Simulation summary

Formula  Case  Functional  Remark  Result
SiH2I2(ads) → SiHI2(ads) + H(ads) on MoSi2(112) (tetragonal, Si termination, Br precoverage 6.5 nm⁻²)  1.24 nm² cell  r2SCAN+rVV10//rev-vdW-DF2  not checked against measurements; the surface itself rearranges; the layer rearranges into a higher form than its reference, and a lower one may exist; the layer has a lower arrangement that the search missed  reaction energy relative to isolated adsorbed species, without coadsorbate interactions 0.04 eV
H atom transfer from adsorbed CH2CH2NCH2 to the Al-terminated Ni2Al3(10-11) surface, leaving CH2CHNCH2*  -  RPBE//rev-vdW-DF2  not checked against measurements  reaction energy relative to isolated adsorbed species, without coadsorbate interactions -0.40 eV
the reaction AlH2F* → AlHF* + H* on Al/Ru-terminated RuAl(110)  -  optB88-vdW//rev-vdW-DF2  this method puts whole depositions too far uphill  reaction energy relative to isolated adsorbed species, without coadsorbate interactions 0.05 eV
SiH2Br(ads) → SiHBr(ads) + H(ads) on HfSi(210) (Si termination, b < c < a setting)  -  RPBE//rev-vdW-DF2  not checked against measurements  reaction energy relative to isolated adsorbed species, without coadsorbate interactions 0.19 eV
Ta(110) with 3.3 Cl per nm² on its terrace  etch step *TaOCl2 + *Cl → TaOCl3(g) (the Ta is an adatom, and takes Cl from the terrace), 1.23 nm² cell  RPBE//r2SCAN+rVV10  not checked against measurements  ΔE_rxn (to separated products) 2.31 eV; reaction energy with the adsorbed products as the final state 0.63 eV; desorption energy of the gaseous reaction product 1.69 eV; reaction energy to the adsorbed product in its most stable configuration found 0.40 eV; negative of the adsorption energy of the gaseous product in its most stable adsorbed form found 1.91 eV
CHCHNH* → CHCHN* + H* on Co/Si-terminated CoSi2(110)  -  r2SCAN+rVV10//rev-vdW-DF2  not checked against measurements  reaction energy relative to isolated adsorbed species, without coadsorbate interactions 0.31 eV
reaction AlH2(N(CH3)2)* → AlH(N(CH3)2)* + H* on Al/Cu-terminated θ-CuAl2(101)  -  optB88-vdW//rev-vdW-DF2  this method puts whole depositions too far uphill  reaction energy relative to isolated adsorbed species, without coadsorbate interactions 0.08 eV
GeSe2 with an amorphous structure  reaction Ge-Se + NH3 → Ge-NH2 + H-Se of one molecule with one Ge-Se bond, at one 2.35 Å bond picked as typical, with the attacked Ge bonded to 4 Se, and the leaving Se to 2 Ge at an angle of 107° to the bond  r2SCAN on r2SCAN+rVV10 geometries  the same calculation in r2SCAN+rVV10 missed its lab check on reaction energies; a learned potential made the glass  energy change on reaction, starting from the free gas and the gas-free glass (negative when favoured) 1.00 eV
reaction SiN(CH3)2* + H* → HN(CH3)2* + Si* on Si/Ti-terminated Ti5Si3(0001)  -  RPBE//rev-vdW-DF2  not checked against measurements; the program warned about an electronic state  reaction energy relative to isolated adsorbed species, without coadsorbate interactions 1.07 eV
cyclo[C(O)CH2CH2CCHCH2CH2CH]* → cyclo[C(O)CCH2CH2CHCCH2CH2]* + H* on Pt(111)  -  RPBE//rev-vdW-DF2  not checked against measurements  reaction energy relative to isolated adsorbed species, without coadsorbate interactions 0.09 eV
O-transfer step from adsorbed OCFO to the Ir(100) surface, OCFO* → CFO* + O*  -  r2SCAN+rVV10//rev-vdW-DF2  not checked against measurements  reaction energy relative to isolated adsorbed species, without coadsorbate interactions 0.03 eV
CH3C(C)CH2(ads) → CH2C(C)CH2(ads) + H(ads) on Al-terminated D023-ZrAl3(110)  -  RPBE//rev-vdW-DF2  not checked against measurements  reaction energy relative to isolated adsorbed species, without coadsorbate interactions 0.09 eV
amorphous SiC:H with a hydrogen content of 42 at.% (simulation cell Si40C44H60)  reaction Si-H + H2S → Si-SH + H2 of one molecule with one Si-H bond, at one 1.49 Å bond picked for a low product, with the attacked Si bonded to 1 H and 3 C, and the leaving H to 1 Si  r2SCAN+rVV10  this method missed its lab check on reaction energies; the glass is a bond-switching model  net reaction energy (zero at infinitely separated molecule and glass, byproduct evolved as free gas, exothermic negative) -0.75 eV
hydroxylated hexagonal-phase La2O3 (0001) (OH coverage = 10.0 nm⁻²)  reaction OH* + H2O2 → OOH* + H2O (surface group's replacement), 1.20 nm² cell  rev-vdW-DF2//r2SCAN+rVV10  not checked against measurements; the product isn't quite the equation's  net reaction energy including product desorption, from separated reactants to separated products -0.37 eV; reaction energy to the adsorbed product state, referenced to the separated reactants, before desorption -0.75 eV; energy cost of desorbing the gaseous product from the surface 0.38 eV
H-transfer step from adsorbed NH2N to the Rh(100) surface, NH2N* → NHN* + H*  -  rev-vdW-DF2  not checked against measurements  reaction energy relative to isolated adsorbed species, without coadsorbate interactions -0.65 eV
GaN(0001) with 0.75 ML F (relative to top-layer Ga)  etch step *GaF2 + *N + HF(g) + H2O(g) → *GaF2-F + *N-H + H2O(g), where F is shared with Ga (HF splitting its H-F bond over GaF2 and N, with H2O as the proton's relay), 1.05 nm² cell  rev-vdW-DF2//r2SCAN+rVV10  not checked against measurements; other bonds change too; the polar slab has an unscreened field  reaction energy ΔE = E(separated products) − E(separated reactants) -0.55 eV